Calculated properties

cubic SrTiO₃(110) deposited on tetragonal CuGaS₂(101)
functional: r2SCAN+rVV10
separation work: 0.562 J/m²
shortest nearest-neighbor distance across the interface: 1.86 Å
interface dipole: -0.793 eV

SnSe(100) [Pnma]/monoclinic LaVO₄(001) heterojunction
functional: r2SCAN+rVV10 with HSE06 band edges
valence-band edge of SnSe above that of LaVO₄: 3.72 eV
conduction-band edge of SnSe above that of LaVO₄: -0.412 eV

PbHfO₃/SrₓPb₁₋ₓHfO₃ (x = 0.5), strained to CaZrO₃ (001)
functional: a dielectric-dependent hybrid with spin–orbit coupling
remark: this method failed a lab check: barrier for electrons
conduction-band edge of Sr₀.₅Pb₀.₅HfO₃ above that of PbHfO₃: 0.763 eV

Zr₂Si [I4/mcm, tetragonal], partner: GaN(10-10), face: (1 0 0)
functional: r2SCAN with HSE06's edges
Schottky barrier height for electrons φ_Bn at the GaN(101̄0) contact, calculated with r2SCAN and HSE06 band-edge positions: 0.72 eV
r2SCAN hole SBH in contact with GaN(101̄0) using band edges from HSE06: 2.48 eV

cubic GaSb(110)/cubic InAs(110) heterojunction, lattice match 2
functional: r2SCAN+rVV10 with HSE06 band edges
valence-band edge of GaSb above that of InAs: 0.598 eV
conduction-band edge of GaSb above that of InAs: 0.922 eV
experiment: the interface of GaSb with InAs: valence band offset = 0.51 eV (in size), conduction band offset = 0.88 eV (in size)

hexagonal LiPd(101̄0) deposited on monoclinic MgMoO₄(110)
functional: r2SCAN+rVV10
shortest nearest-neighbor distance across the interface: 2.18 Å
interface dipole: 0.837 eV

fcc Ag(111)/orthorhombic CsS(011) Schottky contact
functional: r2SCAN+rVV10 with HSE06 band edges
remark: this method failed a lab check: a barrier's change between two metals on one substrate
Schottky barrier Φ_n: 1.70 eV
Schottky barrier Φ_p: 1.00 eV

h-YInO₃(112̄0) deposited on cubic GaAs(110)
functional: r2SCAN+rVV10
separation work: 0.937 J/m²
shortest nearest-neighbor distance across the interface: 1.88 Å
interface dipole: -0.854 eV

rhombohedral SrZrN₂(101̄4) deposited on cubic SrS(100)
functional: r2SCAN+rVV10
separation work: 0.534 J/m²
shortest nearest-neighbor distance across the interface: 2.77 Å
interface dipole: -0.107 eV

tetragonal CuAl₂(211) deposited on L12 HfIr₃(111), lattice match 3
functional: r2SCAN+rVV10
separation work: 4.27 J/m²
shortest nearest-neighbor distance across the interface: 2.37 Å
work function of CuAl₂ minus that of HfIr₃: -0.668 eV

Fm-3m ZrB12(110) on Pnma Na2S5(011)
functional: r2SCAN+rVV10 with HSE06 band edges
remark: this method failed a lab check: a barrier's change between two metals on one substrate
Schottky barrier Φ_n: 2.27 eV
Schottky barrier Φ_p: 0.513 eV

monolayer Sb2Te3 on ZrTe2
functional: r2SCAN+rVV10
rigid work of separation: 0.257 J/m²
interface distance d: 3.54 Å
contact work function: 5.02 eV
shift of the vacuum level caused by the 2D overlayer: -0.141 eV

cubic MgAu(100) deposited on pyrite-type RuTe₂(100)
functional: r2SCAN+rVV10
shortest nearest-neighbor distance across the interface: 2.79 Å
interface dipole: -1.19 eV

GaAs0.4375Sb0.5625/GaAs0.625Sb0.375 on InP(001)
functional: HSE06 with spin–orbit coupling
conduction-band edge of GaAs₀.₆₂₅Sb₀.₃₇₅ above that of GaAs₀.₄₃₇₅Sb₀.₅₆₂₅: -0.136 eV
valence-band edge of GaAs₀.₄₃₇₅Sb₀.₅₆₂₅ above that of GaAs₀.₆₂₅Sb₀.₃₇₅: 0.0805 eV
computed energy gap of GaAs₀.₄₃₇₅Sb₀.₅₆₂₅: 0.693 eV
computed energy gap of GaAs₀.₆₂₅Sb₀.₃₇₅: 0.637 eV

perovskite CaSnO₃(010) deposited on defect chalcopyrite ZnIn₂Se₄(100)
functional: r2SCAN+rVV10
separation work: 0.636 J/m²
shortest nearest-neighbor distance across the interface: 2.02 Å
interface dipole: -0.753 eV

orthorhombic Ir₂Si(010)/ferroelectric orthorhombic HfO₂(100) Schottky contact
functional: r2SCAN+rVV10 with HSE06 band edges
remark: this method failed a lab check: a barrier's change between two metals on one substrate
Schottky barrier Φ_n: 2.03 eV
Schottky barrier Φ_p: 4.01 eV

cubic Y₂O₃(110)/orthorhombic YAlO₃(001) heterojunction
functional: r2SCAN+rVV10 with HSE06 band edges
valence-band edge of Y₂O₃ above that of YAlO₃: 0.187 eV
conduction-band edge of Y₂O₃ above that of YAlO₃: -1.49 eV

cubic InAs(110) deposited on cubic BaZrO₃(110)
functional: r2SCAN+rVV10
separation work: 1.15 J/m²
shortest nearest-neighbor distance across the interface: 2.18 Å
interface dipole: 1.24 eV

I4/mmm La2O2Te(103) on R-3m NaLuS2(10-14), fit 2
functional: r2SCAN+rVV10
separation work: 0.933 J/m²
shortest nearest-neighbor distance across the interface: 2.09 Å
interface dipole: -0.268 eV

Au(111)/orthorhombic perovskite-type YAlO₃(010) interface
functional: r2SCAN+rVV10
interface spacing: 1.80 Å

W on AlGaSb₂(110)
functional: r²SCAN
specific interface energy γ_i: 1.55 J/m²

hexagonal Co(0001) deposited on trigonal Li₂CeN₂(0001)
functional: r2SCAN+rVV10
shortest nearest-neighbor distance across the interface: 2.65 Å
interface dipole: 2.40 eV

Pnna GeAsSe(001) on Pca21 HfO2(100)
functional: r2SCAN+rVV10 with HSE06 band edges
valence-band edge of GeAsSe above that of HfO₂: 1.95 eV
conduction-band edge of GeAsSe above that of HfO₂: -1.82 eV

R-3m MgCN2(01-12) on R-3c Al2O3(01-12)
functional: r2SCAN+rVV10 with HSE06 band edges
valence-band edge of MgCN₂ above that of Al₂O₃: 1.42 eV
conduction-band edge of MgCN₂ above that of Al₂O₃: -1.75 eV

I4/mmm Pa(101) on Fm-3m Cu(100), fit 4
functional: r2SCAN+rVV10
separation work: 3.26 J/m²
shortest nearest-neighbor distance across the interface: 2.79 Å
work function of Pa minus that of Cu: -1.11 eV

orthorhombic Zr₂Se(100) deposited on fcc Al(111)
functional: r2SCAN+rVV10
separation work: 1.55 J/m²
shortest nearest-neighbor distance across the interface: 2.51 Å
work function of Zr₂Se minus that of Al: -0.204 eV

MgAl2S4 on HfSeS
functional: r2SCAN+rVV10 with HSE06 band edges
conduction-band edge of MgAl₂S₄ above that of HfSeS: 1.82 eV

tetragonal WB(001) deposited on L12 ThRh₃(100)
functional: r2SCAN+rVV10
separation work: 4.91 J/m²
shortest nearest-neighbor distance across the interface: 2.07 Å
work function of WB minus that of ThRh₃: -0.189 eV

hexagonal MgTe(101̄0)/rhombohedral CaPdF₆(112̄0) heterojunction, lattice match 3
functional: r2SCAN+rVV10 with HSE06 band edges
valence-band edge of MgTe above that of CaPdF₆: 3.00 eV
conduction-band edge of MgTe above that of CaPdF₆: 1.68 eV

γ-Bi₂MoO₆(120)/tetragonal CuInS₂(103) heterojunction
functional: r2SCAN+rVV10 with HSE06 band edges
valence-band edge of Bi₂MoO₆ above that of CuInS₂: -2.39 eV
conduction-band edge of Bi₂MoO₆ above that of CuInS₂: -0.530 eV

cubic LaB₆(111)/rocksaline MgMoN₂(0001) Schottky contact
functional: r2SCAN+rVV10 with HSE06 band edges
remark: this method failed a lab check: a barrier's change between two metals on one substrate
Schottky barrier Φ_n: 1.49 eV
Schottky barrier Φ_p: -0.215 eV

fcc Au(110) deposited on perovskite LaLuO₃(100)
functional: r2SCAN+rVV10
shortest nearest-neighbor distance across the interface: 2.14 Å
interface dipole: 1.16 eV